- amorphous SiO2 with 4.1 OH/nm², loss peak (mostly the bend of OH bonded to Si) in the infrared difference spectrum (after less before, reacting groups only, field normal to the surface, 20 cm-1 line width) of the step O-H* + SiMe3(OMe) → O-SiMe2(OMe)* + CH4, lateral cell size 1.5 nm²: r²SCAN+rVV10 (remark: such values missed their lab check in r2SCAN+rVV10; one small patch, and a learned potential made the glass; the product may have lower forms) harmonic wavenumber 1078 cm-1